Relaxed structures from a DFT study of Al substituting for Ni at the coincidence interface of Pnma NiSi(010) with two sheets of graphene

They can include metastable forms and reference structures, such as a clean host or a free molecule. Learned potentials proposed many of the starting structures, and made any amorphous part.

A slab (AlC84Ni64Si65), relaxed in r2SCAN+rVV10 with the first 58 atoms held:
214
Lattice="5.0979 5.5565 0 -10.1958 11.1131 0 0 0 31.92" pbc="T T F"
C -0.594 2.065 9.863
C 0.781 2.507 9.867
C -1.647 3.036 9.866
C 1.106 3.917 9.866
C -1.322 4.446 9.875
C 2.48 4.359 9.868
C 0.053 4.889 9.871
C -3.749 4.976 9.891
C -2.375 5.417 9.891
C 2.805 5.77 9.868
C -4.802 5.947 9.9
C 4.179 6.213 9.862
C 0.378 6.3 9.873
C 1.752 6.742 9.866
C -2.049 6.828 9.9
C -0.675 7.27 9.892
C -4.477 7.357 9.908
C -3.103 7.799 9.903
C -6.905 7.886 9.902
C 2.077 8.152 9.867
C -5.531 8.328 9.909
C -0.35 8.68 9.893
C -7.959 8.858 9.888
C 1.024 9.122 9.882
C -2.778 9.209 9.908
C -5.206 9.739 9.904
C -1.403 9.651 9.904
C -3.831 10.181 9.909
C -7.634 10.268 9.876
C -6.26 10.71 9.884
C -1.078 11.061 9.904
C -8.687 11.239 9.863
C -3.506 11.59 9.909
C -2.132 12.033 9.91
C -5.935 12.12 9.878
C -8.362 12.648 9.864
C -4.56 12.562 9.895
C -6.988 13.09 9.866
C -4.235 13.972 9.882
C -6.663 14.5 9.867
C -5.289 14.943 9.87
C -4.963 16.354 9.863
Si -2.741 3.088 13.341
Si 2.358 3.109 13.333
Si -0.199 5.089 13.341
Si -2.754 8.647 13.346
Si -7.851 8.66 13.332
Si -5.306 10.656 13.338
Si -0.206 10.655 13.345
Si -5.287 16.213 13.329
Ni 0.627 1.664 13.402
Ni -1.927 6.532 13.411
Ni 3.173 6.527 13.409
Ni -4.482 7.213 13.417
Ni 0.625 7.204 13.419
Ni -7.029 12.102 13.413
Ni -1.935 12.096 13.412
Ni -4.481 12.772 13.406
Al 4.136 6.216 4.444
C 0.442 1.1 6.535
C -0.617 2.078 6.54
C 2.134 2.949 6.521
C -0.295 3.489 6.525
C 1.079 3.922 6.524
C -2.727 4.013 6.521
C -1.35 4.455 6.523
C 3.831 4.793 6.536
C -3.778 4.982 6.521
C 1.394 5.33 6.525
C 2.771 5.77 6.54
C -1.027 5.864 6.521
C 0.347 6.304 6.523
C -3.452 6.392 6.522
C -2.079 6.834 6.522
C -5.878 6.919 6.521
C 3.096 7.191 6.537
C -4.504 7.362 6.522
C 0.671 7.716 6.521
C -6.929 7.888 6.52
C -1.754 8.243 6.522
C 2.041 8.163 6.523
C -0.38 8.686 6.521
C -4.178 8.771 6.522
C -2.805 9.213 6.522
C -6.603 9.298 6.519
C -5.229 9.741 6.52
C -0.054 10.096 6.521
C -7.654 10.268 6.519
C -2.479 10.623 6.522
C -4.904 11.15 6.519
C -1.105 11.065 6.522
C -3.531 11.592 6.52
C -7.33 11.68 6.518
C -5.956 12.12 6.517
C -8.377 12.653 6.521
C -3.206 13.002 6.519
C -5.633 13.529 6.518
C -4.257 13.971 6.519
C -6.688 14.494 6.521
C -3.927 15.378 6.52
C -4.98 16.349 6.537
Si -0.929 2.232 14.947
Si -3.486 5.944 14.945
Si -6.045 7.806 14.945
Si -0.936 7.797 14.944
Si -3.492 11.515 14.947
Si -6.035 13.361 14.948
Ni 0.731 3.762 14.957
Ni -1.823 4.417 14.962
Ni 3.283 4.427 14.963
Si 1.618 5.943 14.951
Ni -4.38 9.329 14.956
Ni 0.727 9.318 14.955
Ni -6.929 9.989 14.956
Ni -1.831 9.982 14.956
Si -8.588 11.521 14.952
Ni -4.372 14.89 14.957
Si -2.77 3.152 16.609
Si 2.328 3.175 16.621
Si -0.219 5.013 16.615
Ni -1.903 6.523 16.629
Ni 3.2 6.527 16.645
Ni -4.462 7.214 16.635
Ni 0.645 7.205 16.637
Si -7.879 8.739 16.615
Si -2.78 8.715 16.601
Si -5.33 10.594 16.607
Si -0.232 10.58 16.603
Ni -7.004 12.101 16.647
Ni -1.909 12.097 16.636
Ni -4.459 12.785 16.64
Si -5.314 16.14 16.623
Ni 0.647 1.664 16.65
Si -0.948 2.241 18.303
Ni 0.735 3.751 18.303
Ni -1.82 4.419 18.28
Ni 3.287 4.437 18.305
Si -3.51 5.919 18.267
Si 1.597 5.932 18.293
Si -6.065 7.827 18.278
Si -0.96 7.797 18.277
Ni -4.373 9.326 18.276
Ni 0.727 9.3 18.274
Ni -6.92 10.009 18.292
Ni -1.829 9.987 18.271
Si -8.598 11.519 18.314
Si -3.508 11.508 18.282
Si -6.054 13.373 18.303
Ni -4.365 14.888 18.306
Si -2.777 3.149 19.943
Ni -1.926 6.51 19.92
Ni -4.468 7.202 19.912
Ni 0.632 7.198 19.939
Si -2.786 8.691 19.91
Si -5.318 10.609 19.943
Si -0.237 10.574 19.924
Ni -1.911 12.104 19.922
Ni -4.451 12.793 19.945
Ni 0.645 1.662 19.984
Si 2.337 3.177 19.981
Si -0.236 5.012 19.956
Ni 3.193 6.53 19.962
Si -7.868 8.752 19.97
Ni -6.997 12.115 19.985
Si -5.316 16.144 19.985
Ni -1.859 9.968 21.54
Ni 0.725 3.745 21.608
Ni -1.855 4.416 21.608
Si -3.545 5.92 21.603
Si 1.603 5.955 21.628
Si -6.026 7.849 21.566
Si -0.991 7.767 21.596
Ni -4.363 9.334 21.583
Ni 0.706 9.274 21.574
Ni -6.893 10.028 21.627
Si -3.504 11.537 21.62
Ni -4.355 14.896 21.648
Si -0.987 2.243 21.663
Ni 3.277 4.448 21.653
Si -8.584 11.526 21.669
Si -5.992 13.356 21.671
Ni -1.89 12.167 23.142
Si -0.234 5.035 23.239
Ni -1.977 6.5 23.239
Ni 0.598 7.222 23.227
Si -2.788 8.649 23.205
Si -0.376 10.506 23.17
Ni 0.627 1.66 23.309
Si 2.317 3.144 23.309
Ni -4.483 7.127 23.312
Si -7.831 8.739 23.313
Si -5.226 10.571 23.343
Ni -6.923 12.094 23.322
Si -5.354 16.182 23.335
Si -2.867 3.265 23.39
Ni 3.143 6.61 23.369
Ni -4.381 12.74 23.391
Ni 0.748 3.77 24.797
Ni 3.25 4.463 24.822
Ni 0.357 9.183 24.795
Ni -6.824 10 24.818
Ni -4.311 14.898 24.815
Si -1.009 2.433 24.9
Ni -1.741 4.634 24.901
Si -3.69 5.684 24.939
Ni -4.141 9.294 24.863
Si -8.569 11.437 24.891
Si -3.191 11.363 24.894
Si -6.054 13.498 24.903
Si 1.491 5.898 24.988
Si -6.001 7.933 25.011
Si -0.719 6.956 25.204
Ni -0.891 11.275 25.275
Si -1.877 9.189 25.492
